Sr₂Pt₃CuZn₄ in P-4m2; DFT (r2SCAN); volume per atom: 19 A^3/atom
Sr2Pd3AuGa4 in P-4m2; DFT (r2SCAN); bare conduction-electron plasma energy Ep: 4.83 eV; smallest principal value of unscreened ħω_p: 3.78 eV; first (lowest) plasmon energy: 11.79 eV; localised surface plasmon Q factor (−ε1/ε2) for 633 nm light: 1.2; solar energy absorption of an opaque layer: 27 %; T_vis of a 10 nm film: 37 %